Simulation summary

1. Cr3FeAs4 in P2/m: DFT (r2SCAN) elastic tensor component C44 39.2 GPa, elastic tensor component C55 87.3 GPa, elastic tensor component C66 87.4 GPa, elastic tensor component C15 -3.6 GPa, elastic tensor component C25 0.7 GPa, elastic tensor component C35 -2.7 GPa